compound	system	theory	remark	result
tellurantimony (Sb₂Te₃)	substitutional F on the Te site, 3a site, CN = 6 (Sb), d_avg = 3.16 Å	DD-RSH-CAM	an unsure finite-size correction; spin-orbit coupling matters here, and is left out; a charge may not be stable; this method missed its lab check	ε(+1/-1) − Ev 0.17 eV; Ec − ε(+1/-1) 0.11 eV
non-polar orthorhombic (Pbcn) HfO2 with Al on 6.25% of the cation sites and compensating vacancies on 1.56% of the O sites	clamped to the polar phase's (111) plane at +1% biaxial strain, in its own lowest orientation, one quasi-random Hf30Al2O63 cell	r²SCAN+rVV10	not checked against measurements	energy above the polar Pca2_1 film 46.4 meV per formula unit
SiCl₂(ads) on surface-fluorinated α-phase Al₂O₃(0001) with 15.3 bridging F per 100 Å²	adsorbed without dissociation, 0.73/nm²	ωB97M-V//r²SCAN+rVV10	not checked against measurements	E_ads (negative for stable adsorption) -0.32 eV
α-cristobalite SiO2(101) with 4.9 single silanols per nm²	etch step (*O)GeF3 + H2O(g) → *OH + GeF3(OH)(g) (H2O breaking the last Ge-O back bond; once the site has reacted with 2 HF; Ge in place of the reacting Si atom; the site also has a dative bond to *OH), 1.63 nm² cell	HSE06-D3(BJ)//r²SCAN+rVV10 with a ωB97M-V cluster correction	r2SCAN+rVV10 missed its lab check on barriers	barrier height ΔE‡ above the adsorbed pre-reaction complex 1.17 eV; transition-state energy minus the sum of the isolated reactant energies 0.33 eV; reverse activation energy relative to the adsorbed products 0.95 eV; maximum energy increase from any state to any later state along the reaction path, counting desorption 1.17 eV
underdense amorphous InGaZnO₄ of density 5.24 g/cm³	In atom (bonded to 6 O; to 5 O without the defect; 2.78 Å from the defect) at interstitial H (charge -1; as a hydroxyl; nearest metals Ga at 2.5 Å, In at 2.6 Å, In at 2.8 Å, In at 2.8 Å and In at 3.1 Å)	DFT-r2SCAN	such values missed their lab check, which had only other elements; a learned potential made the glass; metals trap two of the electrons, and in HSE06 such forms are almost never as stable as charge +1	¹¹⁵In nuclear quadrupole coupling constant (C_Q) 224 MHz; ηQ 0.49
the reaction Ta(NH3)I3* → Ta(NH3)I2* + I* on N-terminated ε-TaN(10-11)	-	RPBE//rev-vdW-DF2	the saddle has no imaginary mode on a rigid slab	Ea from the adsorbed reactant 0.01 eV
interstitial O in amorphous In-Ga-Zn oxide (In:Ga:Zn = 2:1:1)	at a site where it rests at charge 0 as a peroxide ion, with O bonded to Zn at 2.09 Å, Zn at 2.13 Å, In at 2.36 Å, and O bonded to Ga at 1.95 Å, Zn at 2.08 Å, In at 2.36 Å	DFT-HSE06	a learned potential made the glass; not checked against measurements, and a related check on crystals missed; the RPA puts such levels lower in energy; one site in one model; includes a lasting rearrangement of the glass	Ec − ε(0/-2) 0.97 eV
gaseous ReI5	name: rhenium pentaiodide	ωB97M-V//ωB97X-D3(BJ)	-	spin multiplicity of the lowest electronic state 3